Calculated properties

## SiHBr(ads) on Si-terminated MoSi$_2$(112), tetragonal phase
RPBE//rev-vdW-DF2 results
remark: the same calculation in rev-vdW-DF2 missed its lab check
energy of formation from SiH$_4$(g), HBr(g) and H$_2$(g): -0.94 eV

## Al/Ir-terminated IrAl(110) with adsorbed cyclo-CCCH$_2$CHCHCHCHCH$_2$
r2SCAN+rVV10//rev-vdW-DF2 results
remark: the same calculation in rev-vdW-DF2 missed its lab check
energy of formation from CH$_4$(g) and H$_2$(g): 8.16 eV

## Ti(cyclo[CCHCHCHCH])Cl3 adsorbed on Si/Ti-terminated Ti5Si3(0001)
RPBE//rev-vdW-DF2 results
remark: the same calculation in rev-vdW-DF2 missed its lab check; a bond is so stretched that an adsorbate may be little more than its pieces; its magnetic state may differ from rev-vdW-DF2's; the program warned about an electronic state
ΔE$_f$ [Ti(s), CH$_4$(g), HCl(g), H$_2$(g) reference]: 0.90 eV

## O at an interstitial site in low-density amorphous InGaZnO$_4$, ρ = 5.24 g cm⁻³, at a site where it rests at charge 0 as a peroxide ion, with O bonded to Ga at 1.93 Å, In at 2.28 Å, and O bonded to Zn at 1.96 Å, In at 2.22 Å, Fermi level at the conduction band minimum, against ½O2
HISS results
remark: a learned potential made the glass; not checked against measurements, and a related check on crystals missed; a single hole may be bound too weakly; one site in one model; a lower form of another sort isn't counted
ΔE$_f$ (charge -1): 0.13 eV

## incoming H atom adsorbed on Ru(0001) with 5.9 CO per nm² already on the surface, in-plane cell area 1.02 nm²
rev-vdW-DF2 results
remark: this method missed its lab check on clean surfaces
formation energy E$_f$ with respect to gaseous H$_2$: -0.61 eV
change in adsorbate binding energy from the clean surface (positive = weakened, negative = strengthened): 0.01 eV

## tailed-C7 adsorbed on Mo(321), tailed-C7: a ring of six bare carbon atoms with a seventh on it
optB88-vdW//rev-vdW-DF2 results
remark: the same calculation in rev-vdW-DF2 missed its lab check
energy of formation from CH$_4$(g) and H$_2$(g): 9.26 eV

## CCHCHCH(C)O adsorbed on Ir(211)
rev-vdW-DF2 results
remark: this method missed its lab check
energy of formation from CH$_4$(g), H$_2$O(g) and H$_2$(g): 4.83 eV

## substitutional F on the O site in amorphous In-Ga-O (In:Ga = 3:1), mean over sites, Fermi level at the conduction band minimum, against ½F$_2$ and ½O$_2$
r²SCAN results
remark: a learned potential made the glass; not checked against measurements; some sites trap no further electrons
ΔE$_f$ (charge +1): -1.27 eV

## CCHCHC* on N-precovered Rh(111), 4.0 N nm⁻², in-plane cell area 1.01 nm²
RPBE//rev-vdW-DF2 results
remark: the same calculation in rev-vdW-DF2 missed its lab check on clean surfaces
energy of formation from CH$_4$(g) and H$_2$(g): 5.92 eV
change in adsorbate binding energy from the clean surface (positive = weakened, negative = strengthened): 0.51 eV

## CH2OH adsorbed on Al-terminated γ-TiAl(110)
rev-vdW-DF2 results
remark: this method missed its lab check
energy of formation from CH$_4$(g), H$_2$O(g) and H$_2$(g): 1.09 eV

## atomic Al adsorbed on Al/Sc-terminated Al3Sc(111) precovered with 16.4 Al per nm², in-plane cell area 1.16 nm²
optB88-vdW//rev-vdW-DF2 results
remark: the same calculation in rev-vdW-DF2 missed its lab check on clean surfaces; the surface itself rearranges; the layer rearranges into a lower form than its reference; an adsorbed state may be short-lived
E$_f$ vs. bulk Al: 0.28 eV
change in adsorbate binding energy from the clean surface (positive = weakened, negative = strengthened): 0.30 eV

## one excess H2O in molecular or dissociated (2 OH) form in a-InGaZnO (In/Ga/Zn = 2/3/1), at a site beside a void where it rests at charge 0 as two hydroxyls, with O bonded to Ga at 1.92 Å, In at 2.26 Å, and O bonded to Ga at 1.85 Å, In at 2.28 Å, Fermi level at the conduction band minimum, against water vapour
HISS results
remark: a learned potential made the glass; not checked against measurements, and a related check on crystals missed; without dispersion; one site in one model
ΔE$_f$ (charge 0): -0.97 eV

## interstitial O in amorphous In-Ga-Zn oxide (In:Ga:Zn = 1:4:1), at a site where it rests at charge 0 as a peroxide ion, with O bonded to In at 2.19 Å, In at 2.19 Å, and O bonded to Ga at 1.87 Å, In at 2.27 Å, Fermi level at the conduction band minimum, against ½O2
DD-PBE0 results
remark: a learned potential made the glass; not checked against measurements, and a related check on crystals missed; one site in one model
ΔE$_f$ (charge 0): 0.40 eV

## an O vacancy near the interface of SiO2 on the polar faces of 4H-SiC, 2.6 Å into the amorphous SiO2 from interface 1, the Si face, (0001), of 4H-SiC against SiO2, at a site bonded to 2 Si, Fermi level at the VBM of 4H-SiC, against O2 molecules
r²SCAN results
remark: one site in one model; not checked against measurements
ΔE$_f$, charge state 0: 5.55 eV

## SiIN(C(CH3)(NCH3))(CH3) adsorbed on Si-terminated IrSi(011) (axes b < a < c)
optB88-vdW//rev-vdW-DF2 results
remark: the same calculation in rev-vdW-DF2 missed its lab check
ΔE$_{form}$ against gas-phase CH$_4$, NH$_3$, SiH$_4$, HI and H$_2$: -0.03 eV